DFT results

Task: estimate the DFT (PBEsol) result for the TiVN2 (1 1 0) surface (P4/mmm) (thickness t = 4.1 Å).
Answer: density of electronic states g(E) within roughly 0.2 eV on either side of the Fermi level 0.846 states/eV per atom

Task: estimate the DFT (PBEsol) result for the fcc Sc (1 1 1) surface (thickness t = 8.1 Å).
Answer: density of electronic states g(E) within roughly 0.2 eV on either side of the Fermi level 2.390 states/eV per atom

Q: What does r2SCAN meta-GGA give for the RhAl3 (1 1 0) surface (P4/mmm) (thickness t = 4.0 Å)?
A: The density of electronic states g(E) within roughly 0.2 eV on either side of the Fermi level is 0.533 states/eV per atom.

Task: estimate the DFT (PBE) result for the (001) surface of Ti2NbN3 (Immm) (13.7 Å film).
Answer: density of electronic states g(E) within roughly 0.2 eV on either side of the Fermi level 0.423 states/eV per atom

Q: What does r2SCAN meta-GGA give for Ru3Co4 (C2/m)?
A: The density of electronic states g(E) within roughly 0.2 eV on either side of the Fermi level is 1.271 states/eV per atom.

Task: estimate the r2SCAN+rVV10 result for AgCuAl (Imm2).
Answer: density of electronic states g(E) within roughly 0.2 eV on either side of the Fermi level 0.209 states/eV per atom and average electron speed at the Fermi level 11.54 10⁵ m/s

Q: What does PW91 give for the MnSi2 (1 0 1) surface (I4/mcm) (thickness t = 7.2 Å) (remark: doubtful)?
A: The density of electronic states g(E) within roughly 0.2 eV on either side of the Fermi level is 0.759 states/eV per atom.

Task: estimate the DFT (PBEsol) result for the Ni2GeSi (0 1 0) surface (Pmc2_1) (thickness t = 16.9 Å).
Answer: density of electronic states g(E) within roughly 0.2 eV on either side of the Fermi level 0.435 states/eV per atom

Task: estimate the DFT-LDA result for the Ti2MoSi6 (0 0 1) surface (C222) (thickness t = 19.4 Å).
Answer: density of electronic states g(E) within roughly 0.2 eV on either side of the Fermi level 0.529 states/eV per atom

Task: estimate the AM05 result for the (110) surface of Ni3Al4 (C2/m) (10.9 Å film).
Answer: density of electronic states g(E) within roughly 0.2 eV on either side of the Fermi level 0.501 states/eV per atom

Task: estimate the DFT (PBE) result for the (010) surface of FeB-type YNi (Pnma) (6.1 Å film).
Answer: density of electronic states g(E) within roughly 0.2 eV on either side of the Fermi level 0.658 states/eV per atom

Q: What does DFT (PBE) give for a free-standing 2D crystal of TaMoS4 (C2/m) (layer count 2)?
A: The density of electronic states g(E) within roughly 0.2 eV on either side of the Fermi level is 0.458 states/eV per atom.

Task: estimate the DFT (PBE) result for Li2MgCd (Fm-3m).
Answer: density of electronic states g(E) within roughly 0.2 eV on either side of the Fermi level 0.366 states/eV per atom and average electron speed at the Fermi level 9.675 10⁵ m/s

Task: estimate the DFT (PBEsol) result for a (001) surface slab of Ta2NbGe4Si2 (~13 Å thick, indexed on the ordered crystal's axes, outermost Ge replaced by Ti).
Answer: density of electronic states g(E) within roughly 0.2 eV on either side of the Fermi level 0.950 states/eV per atom

Q: What does DFT (PBE) give for ZrTi4N5 (Immm)?
A: The density of electronic states g(E) within roughly 0.2 eV on either side of the Fermi level is 0.433 states/eV per atom.

Task: estimate the DFT (PBE) result for the FeB-type TiSi (0 1 0) surface (thickness t = 3.6 Å).
Answer: density of electronic states g(E) within roughly 0.2 eV on either side of the Fermi level 0.858 states/eV per atom

Task: estimate the optB88-vdW result for IrPtSi2 (P2_1/m).
Answer: density of electronic states g(E) within roughly 0.2 eV on either side of the Fermi level 0.131 states/eV per atom

Q: What does revPBE give for the hcp Tc (0001) surface (thickness t = 13.2 Å)?
A: The density of electronic states g(E) within roughly 0.2 eV on either side of the Fermi level is 0.804 states/eV per atom.

Task: estimate the DFT-LDA result for the (001) surface of SnC (Fm-3m) (7.1 Å film) (remark: doubtful).
Answer: density of electronic states g(E) within roughly 0.2 eV on either side of the Fermi level 0.483 states/eV per atom

Q: What does DFT (PBE) give for the Ni2InSb (1 0 0) surface (Pmn2_1) (thickness t = 7.6 Å)?
A: The density of electronic states g(E) within roughly 0.2 eV on either side of the Fermi level is 0.543 states/eV per atom.

Q: What does DFT (PBE) give for the (100) surface of PtNiGeSi (Pmn21) (3.5 Å film)?
A: The density of electronic states g(E) within roughly 0.2 eV on either side of the Fermi level is 0.654 states/eV per atom.

Task: estimate the DFT (PBE) result for the CoPtAl2 (0 1 0) surface (Pmc2_1) (thickness t = 10.3 Å).
Answer: density of electronic states g(E) within roughly 0.2 eV on either side of the Fermi level 0.767 states/eV per atom

Task: estimate the r2SCAN meta-GGA result for Re (P6_3/mmc).
Answer: density of electronic states g(E) within roughly 0.2 eV on either side of the Fermi level 0.693 states/eV per atom and average electron speed at the Fermi level 5.385 10⁵ m/s

Q: What does DFT-LDA give for alpha-Ti (P6_3/mmc)?
A: The density of electronic states g(E) within roughly 0.2 eV on either side of the Fermi level is 1.089 states/eV per atom and the average electron speed at the Fermi level is 2.721 10⁵ m/s.